First-principles data

| crystal | case | functional | remark | result |
|---|---|---|---|---|
| Si(111), with one H on each top Si atom | etch step (*Si)2Si(OH)2 + H2O(g) + NH3(g) → (*Si)Si(OH)3 + *SiH + NH3(g) (H2O breaking the Si-Si back bond, with NH3 as the proton's relay; once the site has reacted with 1 H2O), 1.15 nm² cell | r2SCAN+rVV10 | this method missed its lab check on barriers; a higher saddle may lie on the way | intrinsic activation energy (relative to the adsorbed reactant) 1.02 eV; E_TS relative to the separated reactants 0.04 eV; barrier for the reverse step, starting from the adsorbed products 1.41 eV |
| (101)-oriented SiO2 in the alpha-cristobalite phase with 4.9 surface F atoms per nm² | etch step (*O)SiF3 + COF2(g) → *OCOF + SiF4(g) (COF2 breaking the last Si-O back bond; once the site has reacted with 2 HF), 1.63 nm² supercell | r2SCAN+rVV10 | this method missed its lab check on barriers | energy barrier from the adsorbed reactants to the transition state 1.98 eV; E_TS (relative to separated reactants) 1.55 eV; ΔE‡_rev (adsorbed products → TS) 1.97 eV |
| (0001) surface of β-Si3N4 terminated by NH2 (6.0 nm⁻²) and NH (6.0 nm⁻²) | etch step (*N)2(*NH)SiH + HF(g) + H2O(g) → (*N)2SiHF···*NH2 + H2O(g) (HF adding across the Si-N back bond (to *NH), with H2O as the proton's relay), 1.50 nm² supercell | HSE06-D3(BJ)//r2SCAN+rVV10 with a CCSD(T) cluster correction | r2SCAN+rVV10 missed its lab check on barriers | energy barrier from the adsorbed reactants to the transition state 1.07 eV; E_TS (relative to separated reactants) 0.07 eV; ΔE‡_rev (adsorbed products → TS) 0.57 eV; ΔE_overall (maximum of later-state minus earlier-state energy, incl. desorption) 1.07 eV |
| Si0.5Ge0.5(100)-(2×1) with its dimer atoms each bearing one H | etch step (*Ge)2(*SiH)GeH + HCl(g) → (*Ge)2(*SiH)GeCl + H2(g) (HCl replacing H), surface unit cell of 1.22 nm² | r2SCAN+rVV10 | this method missed its lab check on barriers; one random arrangement of the alloy | intrinsic activation energy (relative to the adsorbed reactant) 1.15 eV; E_TS relative to the separated reactants 0.96 eV; barrier for the reverse step, starting from the adsorbed products 1.70 eV; max_(i<j) (E_j − E_i) along the reaction path, including desorption 1.15 eV |